DFT results

[r²SCAN] Mn2Ni9Zr (P4/mmm, #123): d_NN(Mn–Ni) = 2.50 Å, first-neighbor distance r(Ni–Ni) = 2.50 Å, d_NN(Zr–Ni) = 2.56 Å
[r²SCAN] Ge2LaTaV (I-4m2, #119): d_NN(Ta–Ge) = 2.62 Å, d_NN(V–Ge) = 2.62 Å, d_NN(La–Ge) = 3.19 Å
[r²SCAN] ScCu4ZnGa2 (R-3m): d_NN(Cu–Zn) = 2.39 Å, d_NN(Cu–Ga) = 2.44 Å, d_NN(Sc–Cu) = 2.76 Å
[r²SCAN] BrClF8Rb2 (Immm, #71): d_NN(Cl–F) = 1.82 Å, d_NN(Br–F) = 1.90 Å, d_NN(Rb–F) = 2.87 Å